First-principles data

ordered Sn<sub>0.5</sub>Si<sub>0.5</sub>S<sub>0.25</sub>Se<sub>1.75</sub> in P1, triclinic by r2SCAN+D3(BJ) (remark: doubtful: it includes the strain energy of another functional's geometry) => energy of mixing from Sn4SSe7 and Si4SSe7 in the C2 structure -13.88 meV/atom